TASK predicts that Si on C's site near the interface of SiO2 on 4H-SiC(11-20) (2.0 Å into the 4H-SiC from interface 2, at a site bonded to 4 Si) (remark: one site in one model; a metastable level in HSE06; the same calculation in HSE06 missed its lab check) has a position of the +1/0 charge transition level relative to the valence-band maximum of 4H-SiC of 0.11 eV.